First-principles data

Cd5STe4 (Cm), Se_Te defect (site 4 of 4), substituted fraction x = 1/12 by DFT (LDA) → computed largest eigenvalue gap in the neighborhood of the Fermi level 0.296 eV, computed E_gap (HOMO-LUMO) 0.296 eV
MgZnO2 (P-4m2), neutral Zn-on-Mg antisite, 32-atom cell by GW (G0W0 from r2SCAN) → computed largest eigenvalue gap in the neighborhood of the Fermi level 3.637 eV, computed E_gap (HOMO-LUMO) 3.637 eV [expt.: Mg0.5Zn0.5O (alloy): band gap 4.5 eV (film)]
AlGa3In2N6 (R3), P_N defect (site 4 of 4), substituted fraction x = 1/12 by DD-r2SCANH → computed largest eigenvalue gap in the neighborhood of the Fermi level 2.342 eV, computed E_gap (HOMO-LUMO) 2.342 eV
SnCd2Br6 (C2/m), Hg_Cd defect, substituted fraction x = 1/8 by PBE0 → computed largest eigenvalue gap in the neighborhood of the Fermi level 3.247 eV, computed E_gap (HOMO-LUMO) 3.247 eV